DFT results

1. cubic BN (F-43m) containing 2.7×10²¹ cm⁻³ substitutional Cd on B sites (3.12% site fraction), periodic array of neutral dopants, at the undoped r2SCAN lattice, no spin-orbit coupling: TASK on r²SCAN geometries (remark: not checked against measurements) calculated band gap of the undoped host 5.444 eV
2. SrTiO3 in the cubic Pm-3m structure with 3.7% of the Ti atoms replaced by Sn (6.2×10²⁰ cm⁻³), periodic array of neutral dopants, at the undoped r2SCAN lattice, no spin-orbit coupling: TASK on r²SCAN geometries (remark: not checked against measurements) calculated band gap of the undoped host 2.708 eV
3. InGaZnO4 in the R3m structure with 11.1% V occupancy of the Ga positions (dopant density 1.4×10²¹ cm⁻³), crystal with Ga and Zn in separate layers, periodic array of neutral dopants, at the undoped r2SCAN lattice, site symmetry m, no spin-orbit coupling: r²SCAN (remark: not checked against measurements) calculated band gap of the undoped host 1.749 eV
4. F-43m InAs with [Pb_In] = 1.1×10²¹ cm⁻³ (6.25% of In sites), periodic array of neutral dopants, at the undoped r2SCAN+rVV10 lattice, no spin-orbit coupling: TASK on r²SCAN geometries (remark: not checked against measurements) calculated band gap of the undoped host 0.654 eV
5. AlN (P63mc) with In on 2.78% of the Al sites (1.3×10²¹ cm⁻³), periodic array of neutral dopants, at the undoped r2SCAN lattice, no spin-orbit coupling: r²SCAN (remark: not checked against measurements) calculated band gap of the undoped host 4.882 eV, calculated gap between the doped cell's filled and empty bands (at the sampled k-points) 4.649 eV
6. InGaZnO4 (R3m) doped with lead to 7.7×10²⁰ atoms/cm³ (6.25% of the indium sites), crystal with Ga and Zn in separate layers, periodic array of neutral dopants, at the undoped r2SCAN lattice, no spin-orbit coupling: TASK on r²SCAN geometries (remark: not checked against measurements) calculated band gap of the undoped host 2.672 eV, calculated gap between the doped cell's filled and empty bands (at the sampled k-points) 0.393 eV
7. Fd-3m Ge_(1−x)Ti_x with x = 1.56% (6.8×10²⁰ substitutional Ti atoms per cm³), periodic array of neutral dopants, at the undoped r2SCAN lattice, no spin-orbit coupling, conduction band edge taken at L: r²SCAN (remark: not checked against measurements; the band edge that is followed isn't the host's outermost in this method) calculated band gap of the undoped host 0.448 eV
8. Si3Ge (P-4m2) with Al on 0.521% of the Si sites (1.9×10²⁰ cm⁻³), ordered alloy, periodic array of neutral dopants, site beside 2 Si and 2 Ge, at the undoped r2SCAN lattice, site symmetry mm2, no spin-orbit coupling: r²SCAN (remark: not checked against measurements) calculated band gap of the undoped host 0.553 eV